{"formula": "PbFe3PO14SH6", "sg": "R3m", "xc": "r2SCAN+U", "1D u_rms(Pb) at 298 K [Å]": 0.158, "1D u_rms(Fe) at 298 K [Å]": 0.079, "1D u_rms(H) at 298 K [Å]": 0.147, "1D u_rms(P) at 298 K [Å]": 0.077, "1D u_rms(S) at 298 K [Å]": 0.075, "1D u_rms(O) at 298 K [Å]": 0.098}
{"formula": "ZnTe6O13", "sg": "R-3", "xc": "r2SCAN", "1D u_rms(Zn) at 298 K [Å]": 0.098, "1D u_rms(Te) at 298 K [Å]": 0.092, "1D u_rms(O) at 298 K [Å]": 0.109}
{"formula": "BiCr3B4O12", "sg": "R32", "xc": "r2SCAN+U", "1D u_rms(Bi) at 298 K [Å]": 0.074, "1D u_rms(Cr) at 298 K [Å]": 0.057, "1D u_rms(B) at 298 K [Å]": 0.068, "1D u_rms(O) at 298 K [Å]": 0.080}
{"formula": "Fe2MgO5", "sg": "Cmcm", "xc": "r2SCAN+U", "1D u_rms(Mg) at 298 K [Å]": 0.075, "1D u_rms(Fe) at 298 K [Å]": 0.065, "1D u_rms(O) at 298 K [Å]": 0.085}
{"formula": "Pr3WO9B", "sg": "P6_3", "xc": "r2SCAN", "1D u_rms(Pr) at 298 K [Å]": 0.068, "1D u_rms(W) at 298 K [Å]": 0.060, "1D u_rms(B) at 298 K [Å]": 0.074, "1D u_rms(O) at 298 K [Å]": 0.089}
{"formula": "GeSe2O6", "sg": "P2_1/c", "xc": "r2SCAN", "1D u_rms(Ge) at 298 K [Å]": 0.076, "1D u_rms(Se) at 298 K [Å]": 0.083, "1D u_rms(O) at 298 K [Å]": 0.098}
{"formula": "Cu2Nd2O5", "sg": "Pbam", "xc": "r2SCAN", "1D u_rms(Nd) at 298 K [Å]": 0.075, "1D u_rms(Cu) at 298 K [Å]": 0.069, "1D u_rms(O) at 298 K [Å]": 0.091}
{"formula": "copper arsenate (Cu3(AsO4)2)", "sg": "P-1", "xc": "r2SCAN", "1D u_rms(Cu) at 298 K [Å]": 0.095, "1D u_rms(As) at 298 K [Å]": 0.074, "1D u_rms(O) at 298 K [Å]": 0.097}
{"formula": "Al2SbO6", "sg": "P4_2/mnm", "xc": "r2SCAN", "1D u_rms(Al) at 298 K [Å]": 0.063, "1D u_rms(Sb) at 298 K [Å]": 0.054, "1D u_rms(O) at 298 K [Å]": 0.066}
{"formula": "AuFeO4", "sg": "I4_1md", "xc": "r2SCAN+U", "1D u_rms(Fe) at 298 K [Å]": 0.064, "1D u_rms(Au) at 298 K [Å]": 0.048, "1D u_rms(O) at 298 K [Å]": 0.081}
{"formula": "ZnPrSbO", "sg": "P4/nmm", "xc": "r2SCAN", "1D u_rms(Pr) at 298 K [Å]": 0.084, "1D u_rms(Zn) at 298 K [Å]": 0.127, "1D u_rms(Sb) at 298 K [Å]": 0.107, "1D u_rms(O) at 298 K [Å]": 0.089}
{"formula": "kyanite-type Al2GeO5", "xc": "r2SCAN", "1D u_rms(Al) at 298 K [Å]": 0.058, "1D u_rms(Ge) at 298 K [Å]": 0.052, "1D u_rms(O) at 298 K [Å]": 0.064}
{"formula": "AlMnCo2", "sg": "Fm-3m", "xc": "r2SCAN", "1D u_rms(Co) at 298 K [Å]": 0.060, "1D u_rms(Mn) at 298 K [Å]": 0.057, "1D u_rms(Al) at 298 K [Å]": 0.064}
{"formula": "UO2(O2)·4H2O", "sg": "C2/c", "xc": "r2SCAN+rVV10", "1D u_rms(U) at 298 K [Å]": 0.110, "1D u_rms(O) at 298 K [Å]": 0.148, "1D u_rms(H) at 298 K [Å]": 0.190}
{"formula": "K2GeAs2", "sg": "Ibam", "xc": "r2SCAN+rVV10", "1D u_rms(K) at 298 K [Å]": 0.164, "1D u_rms(Ge) at 298 K [Å]": 0.116, "1D u_rms(As) at 298 K [Å]": 0.134}
{"formula": "ULi3O4", "sg": "I4/mmm", "xc": "r2SCAN+U", "1D u_rms(Li) at 298 K [Å]": 0.144, "1D u_rms(U) at 298 K [Å]": 0.062, "1D u_rms(O) at 298 K [Å]": 0.095}
{"formula": "Rb2TiO3", "sg": "Cmce", "xc": "r2SCAN", "1D u_rms(Rb) at 298 K [Å]": 0.136, "1D u_rms(Ti) at 298 K [Å]": 0.096, "1D u_rms(O) at 298 K [Å]": 0.135}
{"formula": "tin(II) oxysulfate (Sn2O(SO4))", "sg": "P-42_1c", "xc": "r2SCAN", "1D u_rms(Sn) at 298 K [Å]": 0.121, "1D u_rms(S) at 298 K [Å]": 0.114, "1D u_rms(O) at 298 K [Å]": 0.140}
{"formula": "Ba3Ge6O9N4", "sg": "P3", "xc": "r2SCAN", "1D u_rms(Ba) at 298 K [Å]": 0.098, "1D u_rms(Ge) at 298 K [Å]": 0.073, "1D u_rms(O) at 298 K [Å]": 0.106, "1D u_rms(N) at 298 K [Å]": 0.100}
{"formula": "columbite-type calcium metaniobate", "xc": "r2SCAN", "1D u_rms(Ca) at 298 K [Å]": 0.084, "1D u_rms(Nb) at 298 K [Å]": 0.065, "1D u_rms(O) at 298 K [Å]": 0.087}
{"formula": "barium zincate (BaZnO2)", "sg": "Pnma", "xc": "r2SCAN", "1D u_rms(Ba) at 298 K [Å]": 0.093, "1D u_rms(Zn) at 298 K [Å]": 0.096, "1D u_rms(O) at 298 K [Å]": 0.096}
{"formula": "AgInS2", "sg": "Pna21", "xc": "r2SCAN", "1D u_rms(Ag) at 298 K [Å]": 0.184, "1D u_rms(In) at 298 K [Å]": 0.124, "1D u_rms(S) at 298 K [Å]": 0.130}
{"formula": "WScN3", "sg": "P2_1/m", "xc": "r2SCAN", "1D u_rms(Sc) at 298 K [Å]": 0.071, "1D u_rms(W) at 298 K [Å]": 0.063, "1D u_rms(N) at 298 K [Å]": 0.080}
{"formula": "Ca2SeS", "sg": "P4/mmm", "xc": "r2SCAN", "1D u_rms(Ca) at 298 K [Å]": 0.094, "1D u_rms(Se) at 298 K [Å]": 0.085, "1D u_rms(S) at 298 K [Å]": 0.092}
{"formula": "α-niobium dioxide", "xc": "r2SCAN", "1D u_rms(Nb) at 298 K [Å]": 0.059, "1D u_rms(O) at 298 K [Å]": 0.081}
{"formula": "Ca3AsP", "sg": "P2_1/c", "xc": "r2SCAN+rVV10", "1D u_rms(Ca) at 298 K [Å]": 0.106, "1D u_rms(As) at 298 K [Å]": 0.098, "1D u_rms(P) at 298 K [Å]": 0.096}
{"formula": "ScAsO3", "sg": "R3m", "xc": "r2SCAN", "1D u_rms(Sc) at 298 K [Å]": 0.082, "1D u_rms(As) at 298 K [Å]": 0.092, "1D u_rms(O) at 298 K [Å]": 0.103}
{"formula": "Mg2ZnBN3", "sg": "P63/mmc", "xc": "r2SCAN", "1D u_rms(Mg) at 298 K [Å]": 0.081, "1D u_rms(Zn) at 298 K [Å]": 0.083, "1D u_rms(B) at 298 K [Å]": 0.082, "1D u_rms(N) at 298 K [Å]": 0.082}
{"formula": "MnY2Te4", "sg": "Fd-3m", "xc": "r2SCAN+rVV10", "1D u_rms(Y) at 298 K [Å]": 0.118, "1D u_rms(Mn) at 298 K [Å]": 0.121, "1D u_rms(Te) at 298 K [Å]": 0.117}
{"formula": "Ba7AgB6O18", "sg": "P-1", "xc": "r2SCAN", "1D u_rms(Ag) at 298 K [Å]": 0.083, "1D u_rms(Ba) at 298 K [Å]": 0.107, "1D u_rms(B) at 298 K [Å]": 0.099, "1D u_rms(O) at 298 K [Å]": 0.119}
{"formula": "bismuth metaphosphate (BiP3O9)", "sg": "P2_1/c", "xc": "r2SCAN", "1D u_rms(Bi) at 298 K [Å]": 0.085, "1D u_rms(P) at 298 K [Å]": 0.086, "1D u_rms(O) at 298 K [Å]": 0.115}
{"formula": "RbPrS2", "sg": "R-3m", "xc": "r2SCAN+rVV10", "1D u_rms(Rb) at 298 K [Å]": 0.126, "1D u_rms(Pr) at 298 K [Å]": 0.090, "1D u_rms(S) at 298 K [Å]": 0.097}